Computed values

crystal; space group; method; mean distance d_avg of the 2 nearest atoms from the Ag site [Å]
K2AuAgS2; C2/m; r²SCAN; 2.389